crystal & system & method & remark & net Bader charge of the ruthenium atom in the ground state [e] & final-state Bader charge of Ru, including the core-hole charge [e] \\
\hline
Ru(0001), with a quarter layer of O in hcp hollows (2×2) & surface Ru atom (bonded to O and 9 Ru, and to S of the adsorbate; 1.1 Å below the adsorbate-free surface's top heavy atom; one of 3 alike) beside reacted COS (split into CO (on Ru) and S (on Ru)), coverage 0.99 per nm² & r²SCAN on r²SCAN+rVV10 geometries & other products may be lower & 0.33 & 0.00 \\